{"compound": "bare monoclinic HfO2(-111)", "system": "recoil ejection of O from the surface, kick along the outward normal to the O atom, which has 3 O-Hf bonds to the surface and lies 0.46 Å below the highest atom, 1.31 nm² cell at 0 K", "method": "RPBE on r2SCAN geometries", "remark": "not checked against measurements", "frozen-atom removal energy (to take neutral O far away with every atom frozen) [eV]": 9.01}
{"compound": "bare AlN(10-10)", "system": "recoil ejection of N from the surface, kick 25° from the outward normal at a random open azimuth to the N atom, which has 3 N-Al bonds to the surface and is outermost, 0.93 nm² cell at 0 K", "method": "RPBE on r2SCAN geometries", "remark": "not checked against measurements", "frozen-atom removal energy (to take neutral N far away with every atom frozen) [eV]": 8.42}
{"compound": "bare β-Si3N4(10-10)", "system": "recoil ejection of N from the surface, N recoil perpendicular to and away from the surface, outermost site, 2 N–Si surface bonds, cell area 1.32 nm², 0 K", "method": "RPBE on r2SCAN geometries", "remark": "not checked against measurements", "frozen-atom removal energy (to take neutral N far away with every atom frozen) [eV]": 7.47}
{"compound": "monolayer of MoS2, then modified (S replaced by O: 0.7 per nm²)", "system": "recoil ejection of O from the surface, T = 0 K, cell area A = 1.40 nm², outward recoil ⊥ surface, O bound to 3 substrate Mo atoms, height −0.54 Å relative to the topmost atom", "method": "DFT-r2SCAN", "remark": "not checked against measurements", "frozen-atom removal energy (to take neutral O far away with every atom frozen) [eV]": 7.03}
{"compound": "clean W(110) + 4.7 H/nm²", "system": "recoil ejection of H from the surface, H recoil perpendicular to and away from the surface, outermost site, 3 H–W surface bonds, cell area 0.85 nm², 0 K", "method": "r2SCAN+rVV10 on r2SCAN geometries", "remark": "the same calculation in r2SCAN missed its lab check on differences between elements' cohesive energies", "frozen-atom removal energy (to take neutral H far away with every atom frozen) [eV]": 3.21}
{"compound": "H-terminated Si(100)-(2×1) (initially one H per dimer atom) with 5.1 H atoms per nm² replaced by F", "system": "recoil ejection of SiF from the surface, surface-normal impulse toward the vacuum on all of SiF, linked to the slab by 3 Si–Si bonds, its Si located 1.52 Å below the uppermost atom, 1.18 nm² cell at 0 K", "method": "DFT-r2SCAN", "remark": "this method missed its lab check on differences between elements' cohesive energies", "frozen-atom removal energy (to take neutral SiF far away with every atom frozen) [eV]": 6.33}
{"compound": "clean Cu(111) + 18.2 H/nm²", "system": "recoil ejection of H from the surface, H recoil perpendicular to and away from the surface, outermost site, 3 H–Cu surface bonds, cell area 0.66 nm², 0 K", "method": "PBEsol on r2SCAN geometries", "remark": "the same calculation in r2SCAN missed its lab check on differences between elements' cohesive energies", "frozen-atom removal energy (to take neutral H far away with every atom frozen) [eV]": 2.54}
{"compound": "amorphous SiO2 with 4.1 Si-CH3 per nm²", "system": "recoil ejection of Si(CH3)2 from the surface, kick along the outward normal to the group Si(CH3)2 as a whole, which has 2 Si-O bonds to the surface and whose Si lies 2.64 Å below the highest atom, 1.45 nm² cell at 0 K", "method": "r2SCAN+rVV10 on r2SCAN geometries", "remark": "not checked against measurements; a learned potential made the glass", "frozen-atom removal energy (to take neutral Si(CH3)2 far away with every atom frozen) [eV]": 11.48}
{"compound": "bare α-Al2O3(1-102)", "system": "recoil ejection of O from the surface, O recoil perpendicular to and away from the surface, outermost site, 3 O–Al surface bonds, cell area 1.22 nm², 0 K", "method": "DFT-r2SCAN", "remark": "not checked against measurements", "frozen-atom removal energy (to take neutral O far away with every atom frozen) [eV]": 9.54}
{"compound": "Si0.5Ge0.5(100), with OH on each dimer's Si and H on its Ge, on alternate sides of the row", "system": "recoil ejection of H from the surface, topmost H, bonded to 1 surface O atom, initial velocity along the outward normal, 1.22 nm² supercell, T = 0 K", "method": "DFT-r2SCAN", "remark": "not checked against measurements", "frozen-atom removal energy (to take neutral H far away with every atom frozen) [eV]": 4.43}
{"compound": "diamond(111), with one H on each top C atom", "system": "recoil ejection of CH from the surface, surface-normal impulse toward the vacuum on all of CH, linked to the slab by 3 C–C bonds, its C located 1.10 Å below the uppermost atom, 0.88 nm² cell at 0 K", "method": "HSE06 on r2SCAN geometries", "remark": "the same calculation in r2SCAN missed its lab check on differences between elements' cohesive energies", "frozen-atom removal energy (to take neutral CH far away with every atom frozen) [eV]": 12.31}
{"compound": "bare α-MoO3(010)", "system": "recoil ejection of O from the surface, kick along the outward normal to the O atom, which has 1 O-Mo bond to the surface and is outermost, 1.29 nm² cell at 0 K", "method": "r2SCAN+rVV10 on r2SCAN geometries", "remark": "not checked against measurements; may be a few % off, from the pseudopotentials", "frozen-atom removal energy (to take neutral O far away with every atom frozen) [eV]": 6.88}
{"compound": "initially bare TiN(100), then modified (N replaced by O: 1.4 per nm²)", "system": "recoil ejection of TiO from the surface, kick along the outward normal to the group TiO as a whole with ligands that it shared with its neighbours, which has 4 Ti-N and 4 O-Ti bonds to the surface and whose Ti lies 0.20 Å below the highest atom, 0.71 nm² cell at 0 K", "method": "DFT-r2SCAN", "remark": "not checked against measurements", "frozen-atom removal energy (to take neutral TiO far away with every atom frozen) [eV]": 12.49}
{"compound": "clean Al(111) + 4.8 Cl/nm²", "system": "recoil ejection of Cl from the surface, topmost Cl, bonded to 1 surface Al atom, initial velocity along the outward normal, 0.83 nm² supercell, T = 0 K", "method": "RPBE on r2SCAN geometries", "remark": "the same calculation in r2SCAN missed its lab check on differences between elements' cohesive energies", "frozen-atom removal energy (to take neutral Cl far away with every atom frozen) [eV]": 4.76}
{"compound": "clean Ru(0001) + 1.3 Cl/nm²", "system": "recoil ejection of Cl from the surface, Cl recoil perpendicular to and away from the surface, outermost site, 3 Cl–Ru surface bonds, cell area 0.76 nm², 0 K", "method": "RPBE on r2SCAN geometries", "remark": "the same calculation in r2SCAN missed its lab check on differences between elements' cohesive energies", "frozen-atom removal energy (to take neutral Cl far away with every atom frozen) [eV]": 3.39}
{"compound": "monoclinic-phase ZrO2(-111) without adsorbates", "system": "recoil ejection of O from the surface, T = 0 K, cell area A = 1.33 nm², outward recoil ⊥ surface, O bound to 3 substrate Zr atoms, height −0.45 Å relative to the topmost atom", "method": "PBEsol on r2SCAN geometries", "remark": "not checked against measurements", "frozen-atom removal energy (to take neutral O far away with every atom frozen) [eV]": 9.72}